B2GP-PLYP-D3(BJ)//ωB97X-D3(BJ) run on gas-phase dissociative electron attachment e⁻ + SiH2(OSiMe3) → SiH(OSiMe3)⁻ + H (remark: not checked against measurements) finished: thermodynamic energy threshold E_thr at 0 K = 1.95 eV
DFT-r2SCAN run on ZnO (space group P63mc), interstitial He at the I2 stacking fault on (0001), charge 0 (remark: not checked against measurements) finished: segregation energy at the lowest-energy site in the fault (negative = bound) = 0.276 eV, segregation energy at the lowest-energy site near the fault (negative = bound) = -0.001 eV
r²SCAN+rVV10 run on rearranged form of bare β-Ga2O3(010), after adsorbing 15.3 HCl per nm², removal of one surface atom as GaCl3(g), 1.37 nm² cell (remark: not checked against measurements; a rebuilt layer, which a real surface needn't reach; an upper bound) finished: ΔE_removal at the most favorable site found, with any ligands drawn from the surface = 1.55 eV
a collision-limit estimate on CCSD(T)//PBE0-D3(BJ) run on the gas-phase reaction Cu(acac)(C2H4) → Cu(acac) + C2H4, acac: acetylacetonato (remark: not checked against measurements) finished: log10 of the upper-bound first-order rate constant (s⁻¹) in the high-pressure limit at 200 °C = 0.5, log10 of the upper-bound first-order rate constant (s⁻¹) in the high-pressure limit at 300 °C = 3.6, log10 of the upper-bound first-order rate constant (s⁻¹) in the high-pressure limit at 400 °C = 5.7